CrMo2WPt4Pd4 in #25 by WC (remark: doubtful: it includes the strain energy of another functional's geometry) -> energy of mixing from MoWPt2Pd2 and CrMoPt2Pd2 in the Pmm2 structure -6.803 meV/atom